S in place of one Mo atom 2.3 Å below the Mo/Si-terminated tetragonal MoSi2(110) surface, S relaxes off the site
functional: BEEF-vdW on rescaled rev-vdW-DF2 geometries
remark: the same calculation in rev-vdW-DF2 missed its lab check on pure metals
substitution energy (S taken from gaseous H2S minus H2, Mo returned to solid Mo): 4.02 eV
segregation energy (from the like site 4.6 Å deep, negative if this site is favored): -1.10 eV

Ti substituted for one Si atom 5.1 Å below the Si-terminated C49-TiSi2(021) surface, lattice parameters a < c < b
functional: RPBE on rescaled rev-vdW-DF2 geometries
remark: the same calculation in rev-vdW-DF2 missed its lab check on pure metals; the real surface would probably be partly covered by its own adatoms
substitution energy (Ti taken from solid Ti, Si returned to solid Si): 1.20 eV